Simulation summary

PET-OMat-S (machine-learned potential) predicts that yttrium nickel silicide (YNiSi) (P6_3/mmc, hexagonal) has a C44 of 48.75 GPa, a Poisson's ratio (Voigt–Reuss–Hill average) of 0.334, a polycrystalline P-wave velocity of 5.290 km/s, an aggregate shear-wave velocity V_S of 2.640 km/s and a θ_D from the mean sound velocity of 335.3 K.
PET-OMAD-S (machine-learned potential) gives tetragonal SiS2 (I-42d) a C44 of 30.77 GPa, a Poisson's ratio (Voigt–Reuss–Hill average) of 0.241, a polycrystalline P-wave velocity of 4.315 km/s, an aggregate shear-wave velocity V_S of 2.522 km/s and a θ_D from the mean sound velocity of 298.2 K.
PET-MAD-S 1.6 (machine-learned potential) predicts that cesium calcium iodide (Cs2CaI4) (I4/mmm, tetragonal) has a C44 of 3.11 GPa, a Poisson's ratio (Voigt–Reuss–Hill average) of 0.288, a polycrystalline P-wave velocity of 2.232 km/s, an aggregate shear-wave velocity V_S of 1.219 km/s and a θ_D from the mean sound velocity of 108.6 K.
MACE-MPA-0 (machine-learned potential) gives the Ba-Mg-Zn-Ga compound BaMgZnGa2 (I-4m2, tetragonal) a C44 of 31.52 GPa, a Poisson's ratio (Voigt–Reuss–Hill average) of 0.247, a polycrystalline P-wave velocity of 3.646 km/s, an aggregate shear-wave velocity V_S of 2.114 km/s and a θ_D from the mean sound velocity of 240.4 K.
PET-MAD-S 1.6 (machine-learned potential) gives the Ti-W-Cu compound TiWCu (P4/nmm, tetragonal) a C44 of 87.29 GPa, a Poisson's ratio (Voigt–Reuss–Hill average) of 0.289, a polycrystalline P-wave velocity of 4.989 km/s, an aggregate shear-wave velocity V_S of 2.717 km/s and a θ_D from the mean sound velocity of 369.3 K.
PET-OMAD-S (machine-learned potential) gives AuNa5O2Te (P4/mmm, tetragonal) a C44 of 8.28 GPa, a Poisson's ratio (Voigt–Reuss–Hill average) of 0.317, a polycrystalline P-wave velocity of 3.543 km/s, an aggregate shear-wave velocity V_S of 1.833 km/s and a θ_D from the mean sound velocity of 220.3 K.
PET-OMAD-S (machine-learned potential) predicts that calcium gold phosphide (CaAuP) (P6_3/mmc, hexagonal) has a C44 of 31.98 GPa, a Poisson's ratio (Voigt–Reuss–Hill average) of 0.271, a polycrystalline P-wave velocity of 4.143 km/s, an aggregate shear-wave velocity V_S of 2.320 km/s and a θ_D from the mean sound velocity of 282.2 K.
MACE-MPA-0 (machine-learned potential) gives the V-Fe compound VFe2 (I4/mmm, tetragonal) a C44 of 94.61 GPa, a Poisson's ratio (Voigt–Reuss–Hill average) of 0.307, a polycrystalline P-wave velocity of 6.043 km/s, an aggregate shear-wave velocity V_S of 3.190 km/s and a θ_D from the mean sound velocity of 462.2 K.
EAM (force field) gives the Ti-Ni-Au compound Ti3Ni2Au3 (P-62m, hexagonal) (remark: doubtful: it relaxed to a cell whose proportions differ from the given one's by over 8%) a C44 of 45.08 GPa, a Poisson's ratio (Voigt–Reuss–Hill average) of 0.373, a polycrystalline P-wave velocity of 3.947 km/s, an aggregate shear-wave velocity V_S of 1.778 km/s and a θ_D from the mean sound velocity of 235.7 K.
GGA-PBEsol gives the Ba-Al-Cu compound BaAlCu2 (R3m, rhombohedral) a C44 of -3.87 GPa, an orientationally averaged unscreened plasma frequency of 4.897 eV, an unscreened plasma energy in the basal plane of 5.628 eV, a Drude plasma energy ħω_p along the c axis of 2.934 eV, a ρ_0λ averaged over transport directions of 12.31 10⁻¹⁶ Ω m² and a ρ_0λ within the basal plane of 9.970 10⁻¹⁶ Ω m².
PET-OMat-S (machine-learned potential) gives Au4Zn (I4/mmm) a C44 of 31.56 GPa, a Poisson's ratio (Voigt–Reuss–Hill average) of 0.449, a polycrystalline P-wave velocity of 2.947 km/s, an aggregate shear-wave velocity V_S of 0.896 km/s and a θ_D from the mean sound velocity of 117.7 K.
PET-OMat-S (machine-learned potential) predicts that cadmium mercury zinc selenide (Cd2Hg2ZnSe5) (R3m, rhombohedral) has a C44 of 14.40 GPa, a Poisson's ratio (Voigt–Reuss–Hill average) of 0.337, a polycrystalline P-wave velocity of 3.250 km/s, an aggregate shear-wave velocity V_S of 1.612 km/s and a θ_D from the mean sound velocity of 175.3 K.
MACE-MPA-0 (machine-learned potential) predicts that TaNb2Pd3 (P4/mmm) has a C44 of 98.07 GPa, a Poisson's ratio (Voigt–Reuss–Hill average) of 0.343, a polycrystalline P-wave velocity of 4.998 km/s, an aggregate shear-wave velocity V_S of 2.441 km/s and a θ_D from the mean sound velocity of 321.7 K.
GGA-PBEsol predicts that B2 LaMg has a C44 of 39.23 GPa, a Poisson's ratio (Voigt–Reuss–Hill average) of 0.254, a polycrystalline P-wave velocity of 3.817 km/s, an aggregate shear-wave velocity V_S of 2.193 km/s and a θ_D from the mean sound velocity of 233.9 K.
PET-OMAD-S (machine-learned potential) gives In2AlNSb2 (I-4m2) (remark: doubtful: the cell is unstable against strain in DFT) a C44 of 30.07 GPa, a Poisson's ratio (Voigt–Reuss–Hill average) of 0.336, an empirically predicted hardness H_V of 3.527 GPa, a polycrystalline P-wave velocity of 4.098 km/s, an aggregate shear-wave velocity V_S of 2.035 km/s and a θ_D from the mean sound velocity of 231.8 K.
MACE-MPA-0 (machine-learned potential) gives beryllium zinc lead arsenide (BeZnPb2As4) (I-4, tetragonal) a C44 of 27.76 GPa, a highest Γ-point phonon frequency of the simulation cell of 514.0 cm^-1, a Poisson's ratio (Voigt–Reuss–Hill average) of 0.340, a polycrystalline P-wave velocity of 3.611 km/s, an aggregate shear-wave velocity V_S of 1.779 km/s and a θ_D from the mean sound velocity of 202.7 K.